DFT results

We ran HSE06 on a copper interstitial (Cu_i) in HfO2 in Pca21, #29 (in the energetically most favorable arrangement on its migration route) (remark: not checked against measurements) and found that its relaxation volume (charge state +2, electron reservoir at the VBM) is 11.8 Å³ and its relaxation volume of the defect with charge +2, electron chemical potential at the CBM is 14.6 Å³.
When GaN (P63mc) with Si on 6.25% of the Ga sites (2.7×10²¹ cm⁻³) (periodic array of neutral dopants, at the undoped r2SCAN lattice, no spin-orbit coupling) is calculated with r2SCAN (remark: not checked against measurements), the impurity scattering potential for electrons (rms matrix element times cell volume) at q = 0.61 Å⁻¹ and 1.21 eV from the conduction band edge is 33 eV Å³.
We ran LC-ωPBE-D3(BJ)/SMD//B3LYP-D4 on the aqueous cleavage of the Si-O bond of Si(OSiH3)2Cl-OSiH3 (a cluster model of SiO2) by HF2⁻ (3 further explicit waters, etchant at 1 mol/L, associative path) (remark: this method missed its lab check; the change with temperature is unreliable) and found that its log10 of the Eyring rate constant per bond (s⁻¹) at 80 °C and 1 M etchant is 3.4.
We ran PBE0-D3(BJ)//ωB97X-D3(BJ) on the gas-phase dissociative ionization e⁻ + AlMe(SH) → AlMe⁺ + SH + 2 e⁻ (remark: not checked against measurements) and found that its thermodynamic threshold (T = 0 K) is 10.35 eV.
When bilayer In2S3 in the α-In2Se3 structure with oppositely polarized layers (octahedral sides inward, AbBcA BaCcB stacking) (stacking sequence read from the bottom up, capital letters denote anions) is calculated with r2SCAN+rVV10 (remark: not checked against measurements; a layer's own planes slip at some shifts, so it may keep its form only by symmetry), the E_VBM relative to the top-surface vacuum level, at k = Γ + 0.39(K − Γ) is -5.681 eV, the layer 1 contribution to the VBM (layers counted from the bottom) is 50 %, the layer 2 contribution to the VBM (layers counted from the bottom) is 50 %, the CBM at Γ vs. vacuum (top surface) is -4.240 eV, the layer-projected weight of the conduction band minimum (CBM) on layer 1 from the bottom is 52 % and the layer-projected weight of the conduction band minimum (CBM) on layer 2 from the bottom is 48 %.
When the appearance of Br⁺ from gaseous SnH2Br2 under electron impact (co-products: SnH2Br + 2 e⁻) is calculated with ωB97M-V//ωB97X-D3(BJ) (remark: not checked against measurements), the thermodynamic threshold (T = 0 K) is 14.95 eV.
When an MFM capacitor at 0 V (ferroelectric: tetragonal P4mm KNbO3 (001), both electrodes: Ag (001)) (16 cation planes thick, ending in NbO2 below and KO above, fcc Ag strained to fit the film, abrupt single-domain model, polarized toward the top interface, planes counted from the interface that the polarization points away from) is calculated with r2SCAN+rVV10 (remark: not checked against measurements), the layer-resolved density of states at EF for cation layer 1 is 0.53 per eV per cation, the layer-resolved density of states at EF for cation layer 2 is 0.0060 per eV per cation, the layer-resolved density of states at EF for cation layer 3 is 0.33 per eV per cation, the layer-resolved density of states at EF for cation layer 4 is 0.0028 per eV per cation, the layer-resolved density of states at EF for cation layer 5 is 0.088 per eV per cation and the layer-resolved density of states at EF for cation layer 6 is 0.00062 per eV per cation.
We ran rev-vdW-DF2//r2SCAN+rVV10 on HfCl4 adsorbed on a full inhibitor layer of trimethoxy(propyl)silane (bound by Si(nPr)(OMe)3 + H* → SiC5H13O2* + CH4O; 1.8 per nm²) on TiN(111) surface with a full O monolayer at bulk-continuation N sites, one in three O present as O-H (surface cell area 1.62 nm²) (remark: not checked against measurements) and found that its non-dissociative adsorption energy (negative if bound) is -0.49 eV.
We ran ωB97M-V/SMD//B3LYP-D4 on the fifth intermediate in the aqueous cleavage of the Si-N bond of Si(NH2)2(OH)-NHSiH3 (a cluster model of silicon nitride) by HF (3 further explicit waters, etchant at 1 mol/L, associative path; at this point: adduct) and found that its Wiberg bond order (WBO) of the silicon–nitrogen bond to the leaving group is 0.45, its IAO-derived charge of the silicon center is 1.81 e, its IAO atomic charge on the departing N atom is -0.96 e and its Si-F Wiberg bond order (new bond) is 0.47.
When one Mg atom incorporated in the a-SiC:H network with 42% H (defect charge +2, EF at mid-gap, mean over cells (lowest-energy site in each)) is calculated with PBEsol on r2SCAN geometries (remark: not checked against measurements; the glass is a bond-switching model), the incorporation energy with respect to bulk Mg is 2.59 eV and the solution energy relative to a free Mg atom is 0.87 eV.
When the recoil ejection of Si(OH) from the surface of α-cristobalite SiO2(101) with 4.9 single silanols per nm² (Si(OH) launched as a whole with 25.19 eV along the outward normal, its Si having 3 bonds to surface O and lying 1.59 Å below the outermost atom, 1.63 nm² surface cell, T = 0 K, single trajectory) is calculated with r2SCAN molecular dynamics, the maximum atomic displacement in the slab as the Si(OH) clears the surface is 2.21 Å.
We ran a collision-limit estimate on r2SCAN-D4//PBE0-D3(BJ) on the gas-phase reaction Mo(NEt2)6 → Mo(NEt2)5 + NEt2 (remark: not checked against measurements; a species has a lower, rearranged form) and found that its log10 of the upper limit to the high-pressure-limit rate constant (s⁻¹) at 200 °C is 9.2, its log10 of the upper limit to the high-pressure-limit rate constant (s⁻¹) at 300 °C is 11.5 and its log10 of the upper limit to the high-pressure-limit rate constant (s⁻¹) at 400 °C is 13.0.